{"formula": "orthorhombic SrS2", "sg": "Immm, no. 71", "xc": "PBEsol", "lowest optical phonon at the zone centre (negative if imaginary) [cm⁻¹]": 115.1}
{"formula": "tetragonal Ca3W2P6", "sg": "I4/mmm, no. 139", "xc": "PET-OMat-S (machine-learned potential)", "lowest optical phonon at the zone centre (negative if imaginary) [cm⁻¹]": -140.1}
{"formula": "tetragonal Pt4Ta3Nb", "sg": "I4/mmm, no. 139", "xc": "r2SCAN", "lowest optical phonon at the zone centre (negative if imaginary) [cm⁻¹]": 73.25}
{"formula": "CsBrF6", "sg": "R-3m", "xc": "SG4", "lowest optical phonon at the zone centre (negative if imaginary) [cm⁻¹]": 14.48}
{"formula": "CaO", "case": "+0.8% strain applied along the [110] axis", "xc": "r2SCAN+D3(BJ)", "lowest optical phonon at the zone centre (negative if imaginary) [cm⁻¹]": 285.4, "mean electronic relative permittivity": 3.527, "long-wavelength refractive index (mean over directions)": 1.878, "experimental value": "unstrained CaO (Fm-3m): electronic permittivity 3.28 (square of refractive index, labelled sodium D line), refractive index 1.837 (single crystal, at 589 nm, 298 K)"}
{"formula": "trigonal RbScMgBr6", "sg": "P312, no. 149", "xc": "PBEsol", "lowest optical phonon at the zone centre (negative if imaginary) [cm⁻¹]": 38.59, "mean electronic relative permittivity": 3.147, "long-wavelength refractive index (mean over directions)": 1.774, "birefringence (extraordinary less ordinary index)": -0.148}
{"formula": "cubic PtAlSn", "sg": "F-43m, no. 216", "xc": "PBEsol", "lowest optical phonon at the zone centre (negative if imaginary) [cm⁻¹]": 165.5}
{"formula": "Hf2ZrS6", "sg": "Cm", "case": "+2% uniaxial strain along [100], other dimensions held", "xc": "r2SCAN", "lowest optical phonon at the zone centre (negative if imaginary) [cm⁻¹]": 60.91, "mean electronic relative permittivity": 8.493, "long-wavelength refractive index (mean over directions)": 2.914}